Simulation summary

Si-terminated PtSi(011) slab (axes b < a < c) carrying adsorbed SiCl3N(CH3)2 by optB88-vdW//rev-vdW-DF2 (remark: the same calculation in rev-vdW-DF2 missed its lab check on binding energies) → Gibbs adsorption energy within the harmonic approximation at 200 °C and 10 Pa 0.49 eV, Gibbs adsorption energy within the harmonic approximation at 300 °C and 10 Pa 0.79 eV, Gibbs adsorption energy within the harmonic approximation at 400 °C and 10 Pa 1.08 eV
IGZO (InGaZnO4) (P2/m), Ga_{i}, Ga and Zn ordered in rows, charge +2, spin 1/2, about Cs symmetry, nucleus: O with 1 Zn at 2.04 Å and 3 In at 2.10 to 2.16 Å, 2.1 Å from the atom with the most spin, mean of 2 alike by HSE06 (remark: this charge is never the stable one; the sign means little, as η is near 1) → electric quadrupole interaction constant eQV_zz/h of O-17 -1.81 MHz, asymmetry parameter η 0.98
initially clean NiAl(110) after adsorption of 13.0 O atoms per nm², reaction 1/2 O2(g) → O(surface), 0.92 nm² cell by r²SCAN+rVV10 (remark: this method missed its lab check; a rebuilt layer, which a real surface needn't reach; r2SCAN+rVV10's magnetism here may be an artefact) → integral reaction energy at this coverage, averaged from zero coverage -4.04 eV, interval-averaged reaction energy (coverage from 8.7/nm² to the current coverage) -4.48 eV
amorphous Si3N4 with 4.3 NH2 and 4.3 NH per nm², reaction N-H* + BuCCH → N-(BuCCH·H)* (BuCCH = 1-hexyne), 1.16 nm² cell, gas at 10 Pa by transition-state theory on optB88-vdW//r²SCAN+rVV10 (remark: r2SCAN+rVV10 missed its lab check on sticking probabilities; its edge-sharing tetrahedra may be unusually reactive; one patch of a glass that a learned potential made; the slab has a lower form; with estimated vibrations) → log10 of the net rate per site in s⁻¹ at 150 °C, for this reaction in the absence of competing ones -12.3, log10 of the net rate per site in s⁻¹ at 250 °C, for this reaction in the absence of competing ones -10.3, log10 of the net rate per site in s⁻¹ at 350 °C, for this reaction in the absence of competing ones -8.8, log10 of the net rate per site in s⁻¹ at 450 °C, for this reaction in the absence of competing ones -7.8
Pb:Hf0.5Zr0.5O2 in the antipolar Pbca phase, 3.12 cation% Pb, with compensating V_O on 1.56% of O sites, stress-free, one quasi-random Zr16Hf15PbO63 cell by LDA (remark: not checked against measurements) → shortest edge length of the pseudo-cubic unit cell 4.963 Å, middle pseudocubic lattice parameter 5.037 Å, longest pseudocubic lattice constant 5.208 Å
the Ir vacancy on fcc Ir(331), in a larger cell of 180 sites, ideal cut by RPBE (remark: the same calculation in r2SCAN missed its lab check on pure metals' adatoms) → migration energy Em for motion along [-110] 1.71 eV, migration barrier perpendicular to [-110] 1.90 eV
bare Cu(111), reaction Ru(dmbd)(CO)3 → Ru(dmbd)(CO)2* + CO* (Ru(dmbd)(CO)3 = tricarbonyl(2,3-dimethylbutadiene)ruthenium) at a full inhibitor layer of butanethiol (bound by BuSH → C4H9S* + ½ H2; 6.1 per nm²), 1.48 nm² cell, gas at 10 Pa by transition-state theory on r²SCAN+rVV10 (remark: not checked against measurements; a surface atom is drawn up, over an unknown barrier; from a constrained structure, not a true saddle; with estimated vibrations) → Arrhenius activation energy for reaction from the adsorbed state (250 °C) 4.89 eV, log10 of the first-order pre-exponential factor for reaction of the adsorbed species in s⁻¹ at 250 °C 11.1, log10[k(250 °C)/s⁻¹] for the adsorbed precursor state reacting -36.1, log10 of the reaction probability per impingement at T = 250 °C -51.7
Si(111), with one F on each top Si atom, etch step (*Si)3Si• + CF4(g) → (*Si)3SiF + CF3(g) (the dangling bond taking F from CF4), 1.15 nm² cell by transition-state theory on HSE06-D3(BJ)//r²SCAN+rVV10 with a ωB97M-V cluster correction (remark: r2SCAN+rVV10 missed its lab check on barriers; semilocal DFT tends to lower or remove radicals' barriers) → log10 of the rate per empty site in s⁻¹ for gas-phase reactant at 1 Torr crossing the barrier at 25 °C -20.7, log10 of the rate per empty site in s⁻¹ for gas-phase reactant at 1 Torr crossing the barrier at 250 °C -10.3, log10 of the rate per empty site in s⁻¹ for gas-phase reactant at 1 Torr crossing the barrier at 600 °C -4.5, log10 of the kinetic constant in s⁻¹ for the adsorbed molecule passing over the barrier at 25 °C -12.0
isolated Cu adatom on one Ni layer pseudomorphic with Ru(0001) by PBEsol (remark: the added element's arrangement is assumed) → exchange-reaction energy with a surface atom 0.386 eV
t-phase HfO2 (P42/nmc) with 6.25% Er (cation-site basis) and 1.56% compensating O vacancies (O-site basis), clamped to the polar phase's (111) plane at -2% biaxial strain, in its own lowest orientation, one quasi-random Hf30Er2O63 cell by LDA (remark: the same calculation in r2SCAN+rVV10 missed its lab check; the tetragonal cell is distorted, and is tetragonal only on average) → ⟨ε^S⟩, static relative permittivity 35.9, static relative permittivity perpendicular to the film plane, strain held fixed, 4-fold axis inclined about 55° to the normal 42.2, lowest principal clamped static permittivity ε^S 20.2, middle principal static relative permittivity at fixed strain 34.8, largest principal static dielectric constant at fixed strain 52.7
Pd3Bi (Pmma), r2SCAN structure, axes c < b < a by PBEsol → ballistic-limit conductance per cross-sectional area, current crossing the (001) plane 0.445 ×10¹⁵ S/m², ballistic-limit conductance per cross-sectional area, current crossing the (100) plane 0.336 ×10¹⁵ S/m², ballistic-limit conductance per cross-sectional area, current crossing the (010) plane 0.306 ×10¹⁵ S/m², ballistic-limit conductance per cross-sectional area, current crossing the (110) plane 0.322 ×10¹⁵ S/m², ballistic-limit conductance per cross-sectional area, current crossing the (101) plane 0.438 ×10¹⁵ S/m², ballistic-limit conductance per cross-sectional area, current crossing the (011) plane 0.386 ×10¹⁵ S/m²
the aqueous cleavage of the Si-H bond of Si(SiH3)3-H (a cluster model of silicon) by water (helped by ethylenediamine), 3 further explicit waters, etchant at 1 mol/L, associative path by ωB97M-V/SMD//B3LYP-D4 (remark: this method missed its lab check) → ΔEel(separated reactants → reactant complex) -27.7 kJ mol⁻¹, electronic energy ΔE of the first TS (formation of the silicon-oxygen bond) with the isolated reactants as zero 16.1 kJ mol⁻¹, electronic energy of INT (adduct) relative to infinitely separated reactants -0.7 kJ mol⁻¹, TS2 electronic energy referenced to the free reactants (Si-H bond-breaking and H-transfer step) 42.5 kJ mol⁻¹, electronic energy change from the isolated reactants to the product complex -56.4 kJ mol⁻¹
2L InSe in the parallel AbbA BccB structure, under a vertical pressure of 2 GPa, sites lettered from the bottom, anions in capitals by r²SCAN+rVV10 (remark: not checked against measurements) → VBM relative to the vacuum level above (at 0.19 of the way from Γ to K) -5.807 eV, proportion of the valence-band-edge state localised in layer 1 from the bottom 50 %, proportion of the valence-band-edge state localised in layer 2 from the bottom 50 %, conduction band edge at Γ with respect to the vacuum level above the slab -4.407 eV, layer-projected weight of the conduction band minimum (CBM) on layer 1 from the bottom 47 %, layer-projected weight of the conduction band minimum (CBM) on layer 2 from the bottom 53 %
ZB indium phosphide, Sn_{In} by r²SCAN+rVV10 with HSE06 band edges + a hydrogenic model with r²SCAN's band mass (remark: this method missed its lab check) → (+1/0) level relative to the valence band maximum 1.41 eV, (+1/0) level's depth below the conduction band minimum 0.01 eV
(01-12) facet of InF3, reaction In(NMe2)* + F* + Ga(NMe2)3(g) → In(NMe2)2* + GaF(NMe2)2(g) at a top In atom (originally bonded to 6 F), 1.17 nm² cell by ωB97M-V//r²SCAN+rVV10 (remark: not checked against measurements) → ΔE_uptake of the ligand 0.08 eV
EtOH adsorbed on 4H-SiC(0001), with one H on each top Si atom, coverage 1.02 per nm², intact by HSE06-D3//r²SCAN+rVV10 (remark: not checked against measurements) → adsorption energy, negative when adsorption is favourable -0.27 eV